Computed values

formula & space group & method & mean electron mass [m_e] \\
\hline
C$_8$H$_{24}$Cl$_2$N$_4$ & No. 14 & r2SCAN+rVV10 & 1.50 \\